Computed values

## rhombohedral InAl3PSb3 [R3m, #160]
optPBE-vdW results
lowest zone-center optical phonon frequency (negative if imaginary): 39.06 1/cm

## hexagonal CdTe, at 4 GPa
r2SCAN meta-GGA results
cell length a: 4.502 Å
lattice parameter c: 7.409 Å
density ρ: 6.129 g/cm³
mean nearest-neighbor separation: 2.764 Å
d_min(Te–first shell): 2.764 Å
longest Te–X distance (X = first-shell neighbor): 2.765 Å
expt.: CdTe (wurtzite, P63mc) at ambient pressure: a = 4.57, c = 7.47 Å (298 K), density = 5.9 g/cm³ (300 K)

## cubic V-W-Mo compound V2WMo [Fm-3m, #225], at 1.5 GPa
LAK results
atomic volume: 14.8 Å³ per atom

## Nb3Ru [Immm]
SCAN+rVV10 results
formation enthalpy: -0.26 eV per atom

## Ti2VC2N [C2/m]
SOGGA11 results
density of states within about 0.4 eV of the Fermi energy: 0.447 states/eV per atom

## orthorhombic scandium hafnium telluride Sc2HfTe4 [Cmmm, #65]
vdW-DF2 results
lowest zone-center optical phonon frequency (negative if imaginary): 41.53 1/cm

## Sc2AlGa [P4/mmm]
r2SCAN meta-GGA results
formation enthalpy: -0.56 eV per atom

## rhombohedral MgCN2 [R-3m, #166], +1% (0001) biaxial strain
evGW@r²SCAN results
calculated bandgap energy: 7.05 eV